Calculated properties

Crystal; Space group; System; Theory; Remark; Result
CsYSnCl6; P312, No. 149; Cl-site Se (Se_Cl), 16.7% Se; r²SCAN; -; "unit-cell parameter c 7.771 Å; average distance from the dopant site to its 2 nearest neighbors 2.685 Å; relative change in volume per atom -3.025 %"
Sr2Au3Ga4Sb; C222, No. 21; Ga-site Si (Si_Ga) (site 2 of 3), 1 in 12; GGA-PBEsol; -; "unit-cell parameter c 10.90 Å; average distance from the dopant site to its 4 nearest neighbors 2.524 Å; relative change in volume per atom -0.572 %"
HPb2PF10; P-1, No. 2; F-site O (O_F) (site 3 of 5), 10% O; r2SCAN+rVV10; doubtful; unit-cell parameter c 8.856 Å
BaCa2MgSi2O8; P-3; S substituting for O (4-fold site), 12.5% S; HSE; -; "unit-cell parameter c 6.982 Å; mean shortest interatomic distance from the doping site 2.104 Å; relative change in volume per atom 11.93 %"